Formula; Space group; Case; Functional; Volume [Å³ per atom]
Cu1 Mn2 Sb4 Sr2; P4mm; -; r2SCAN meta-GGA; 25.9
Co1 O4 V1; Imma; non-spin-polarized; r2SCAN+U; 10.3
I7 Tl1; P2/m; -; r2SCAN+rVV10; 45.2
Ni5Te2O12; R3; -; r2SCAN+U; 10.5
Lu5Pt2In4; Pbam; -; r2SCAN meta-GGA; 22.9
NaSrAgC4; R3m; -; r2SCAN meta-GGA; 21.1
Tl2HgO2; Cmce; -; rev-vdW-DF2; 22.5
C5H10PN; Cm; -; r2SCAN+D4; 10.0
Co1 I6 Pt1; R-3; -; r2SCAN+U+rVV10; 31.8
Br3 C2 O4 Sc1; C2/m; -; r2SCAN meta-GGA; 23.2
Cs2AuIn; Cmcm; -; r2SCAN meta-GGA; 46.8
Cs1 F2 Tl1; R-3m; -; HSE06 hybrid DFT; 25.2